DFT results

Calculations on a Zn atom (neighbours O at 1.85, 1.95 and 2.01 Å; nearest metal In at 2.99 Å; 2.25 Å from the defect) at an O vacancy holding one H (charge 0; as H on metal; the missing O was bonded to 1 In, 1 Ga and 1 Zn; nearest metals In at 1.7 Å, Zn at 2.2 Å, Zn at 3.2 Å, In at 3.4 Å and Ga at 3.4 Å) in amorphous InGaZnO4 of low density (4.75 g/cm³) with LAK on r²SCAN geometries (remark: not checked against measurements; a learned potential made the glass; the isotropic part lacks core polarization; this form is never the stable one in HSE06) yield an isotropic value of the ⁶⁷Zn hyperfine A tensor of 5.3 MHz, a principal ⁶⁷Zn HFCC (smallest in magnitude) of 3.2 MHz, an intermediate-magnitude principal value of the ⁶⁷Zn hyperfine tensor of 4.5 MHz and a principal ⁶⁷Zn hyperfine coupling constant of largest magnitude of 8.1 MHz.
With DFT (PBEsol), we obtain for the solute Mo on the (0001) surface of Ru (P63/mmc) (unreconstructed, with the B step (close-packed, with a triangular microfacet), on the vicinal (01-19) surface with terraces 10.5 Å wide on average, between A and B steps in turn, one Mo per 8.1 Å of step, with Mo as an adatom on the terrace, in an hcp hollow) a magnetic moment on the Mo atom of 0.0 μB.
Calculations on the aqueous conversion of [Ta(NH2O)(OH)4(H2O)] (distorted pentagonal bipyramidal, singlet, ligand bound by 1 O on N and 1 amine N) to [Ta(NH2OH)(OH)5] (octahedral, singlet, ligand bound by 1 O on N, protonated at amine N) (balanced by liquid water; ligand, in any protonation state: hydroxylamine) with LC-ωPBE-D3(BJ)/SMD//B3LYP-D4 with no outer waters (remark: not checked against measurements) yield a ΔG⦵ at 25 °C of 10.5 kJ mol⁻¹.
Calculations on the gas-phase abstraction TS connecting the reactants RhH(CO)4 + CH3 to the products Rh(CO)4 + CH4 (doublet path) with ωB97X-D3(BJ) yield a length of the breaking Rh–H bond of 1.59 Å, a breaking-bond Rh-H MBO of 0.70, a forming C–H bond length of 2.06 Å and a MBO of the forming C–H bond of 0.14.
Calculations on H atom transfer from adsorbed SiH2Cl to the Si-terminated C54-TiSi2(111) surface, leaving SiHCl* with optB88-vdW//rev-vdW-DF2 (remark: not checked against measurements) yield a ΔE_r (each adsorbed species calculated separately) of -0.18 eV.
Calculations on decomposition of adsorbed Mo(PF2)(PF3) to adsorbed Mo(PF2) and adsorbed PF3 on the Mo(110) surface with r²SCAN+rVV10//rev-vdW-DF2 (remark: the same calculation in rev-vdW-DF2 missed its lab check; no saddle was found on the path) yield a barrier along the proposed path, relative to the adsorbed reactant of 0.54 eV.
With LDA on r²SCAN+rVV10 geometries, we obtain for a free-standing ZrO2 slab (parent phase: monoclinic P21/c, orientation: (110), cation layers: 8) (with 3 H2O taken up on each face per 39 Å² cell) (remark: the same calculation in r2SCAN+rVV10 missed its lab check) a surface energy (mean of both faces, relative to the crystal and free H2O at 0 K) of -0.62 J/m^2 and a ΔE per adsorbed H2O with respect to the clean film (negative when adsorption is favored) of -1.754 eV.
Calculations on wurtzite GaN with Zn on 8.33% of the cation sites and Hf on 8.33% of the cation sites (stress-free, one quasi-random Ga40Zn4Hf4N48 cell) with r²SCAN+rVV10 (remark: not checked against measurements) yield an electromechanical coupling factor kt² of 3.7 %.
With ωB97X-D3(BJ), we obtain for the gas-phase oxidative addition Ru(cod)(CO)2 + H2 → RuH2(cod)(CO)2 (cod: 1,5-cyclooctadiene) a ΔS_TS (298 K, 1 bar, singlet, step 2 of 2, vs. separated reactants) of -131.5 J/(mol K) and a ZPE contribution to ΔH‡ referenced to infinitely separated reactants (singlet channel, step 2 of 2) of 13.9 kJ mol⁻¹.
With rev-vdW-DF2, we obtain for solid Ba(diglyme)(C2H12B2N)2 (C2H12B2N has SMILES [BH3-][N+]([BH3-])(C)C) (molecular crystal, space group Pnma, 4 formula units per primitive cell, hypothetical packing copied from the Ca analogue) an average barium–oxygen bond length of 2.768 Å, an average barium–boron bond length of 3.147 Å, a smallest intermolecular H–H separation of 2.05 Å, a smallest intermolecular B–H separation of 2.76 Å and a smallest intermolecular C–H separation of 2.83 Å.
Calculations on Heusler Ni2HfAl (r2SCAN structure) with r²SCAN + spin-orbit coupling yield a ρ₀λ product (constant mean free path approximation) of 9.87 ×10⁻¹⁶ Ω m².
Calculations on a polar o-phase (Pca21) HfO2 (011) film with 4 layers of metal ions and vacuum on both sides (polar axis c, with 1 × (F⁻ added on the positive face and O replaced by F on the negative face) per 37 Å² cell) with r²SCAN on r²SCAN+rVV10 geometries (remark: not checked against measurements) yield a surface energy (mean of both faces, relative to the crystal and free HF and H2O at 0 K) of 0.92 J/m^2, an energy measured from bulk monoclinic (P21/c) and reservoirs of free HF and H2O at 0 K of 596.9 meV per cation, an energy of the uncleaved crystal above the bulk monoclinic phase (space group P21/c) of 61.7 meV per cation, a per-pair energy of placing charges on the bare film's surfaces by reaction with HF and elimination of H2O (negative means energetically favourable) of -4.387 eV and a vacuum level difference between the polar faces (positive minus negative) of 1.90 eV.
With scalar-relativistic r²SCAN, we obtain for a pair of neutral N and Co atoms in vacuum (lowest electronic state found, the interaction energy over the bare nuclei's repulsion) (remark: not checked against measurements) a ratio of the interatomic potential to the unscreened nuclear Coulomb repulsion at 0.125 Å of 0.424, a ratio of the interatomic potential to the unscreened nuclear Coulomb repulsion at 0.15 Å of 0.369, a ratio of the interatomic potential to the unscreened nuclear Coulomb repulsion at 0.2 Å of 0.279, a ratio of the interatomic potential to the unscreened nuclear Coulomb repulsion at 0.25 Å of 0.215, a ratio of the interatomic potential to the unscreened nuclear Coulomb repulsion at 0.3 Å of 0.170 and a ratio of the interatomic potential to the unscreened nuclear Coulomb repulsion at 0.35 Å of 0.138.
Calculations on the reaction [C4H9O3P]H* + HfCl4 → [C4H9O3P]HfCl3* + HCl at a full inhibitor layer of butylphosphonic acid (bound by BuPO3H2 + OH* → PC4H10O3* + H2O; 3.4 per nm²) on amorphous SiO2 film surface with an areal OH density of 4.1/nm² (1.45 nm² cell, gas at 10 Pa) with transition-state theory on optB88-vdW//r²SCAN+rVV10 (remark: not checked against measurements; a chelated product may be lower; an unconfirmed saddle; one patch of a glass that a learned potential made; the separated products may be too high; the slab has a lower form; with estimated vibrations) yield a log10 of the site-normalized net reaction rate in s⁻¹ at 150 °C, with competing channels neglected of 2.7, a log10 of the site-normalized net reaction rate in s⁻¹ at 250 °C, with competing channels neglected of 4.1 and a log10 of the site-normalized net reaction rate in s⁻¹ at 350 °C, with competing channels neglected of 4.1.
With RPBE on rescaled rev-vdW-DF2 geometries, we obtain for the Ta_Pt defect 2.3 Å below the Pt(111) surface (remark: the same calculation in rev-vdW-DF2 missed its lab check on pure metals) a ΔE_sub (Ta from Ta(s), Pt to Pt(s)) of -3.86 eV and a segregation energy relative to the equivalent site 4.6 Å below the surface (negative if this site is favored) of -0.29 eV.
With DFT (r2SCAN), we obtain for an O atom (bonded to 2 In and 1 Ga; 3.92 Å from the defect) at an O vacancy holding one H (charge +1; as H on metal; the missing O was bonded to 1 In and 2 Ga; nearest metals Ga at 1.7 Å, Ga at 1.9 Å, In at 2.2 Å, Ga at 3.4 Å and In at 3.4 Å) in amorphous In-Ga-Zn oxide (In:Ga:Zn = 1:4:1) (remark: not checked against measurements; a learned potential made the glass; without the cell's charged background, about 0.2 eV higher per unit of positive charge; with the core hole its sign may differ) an initial-state contribution to the O 1s binding energy shift from the average over O atoms in the defect-free film of -0.86 eV and a defect-induced initial-state shift in the O 1s binding energy of the same atom of 0.08 eV.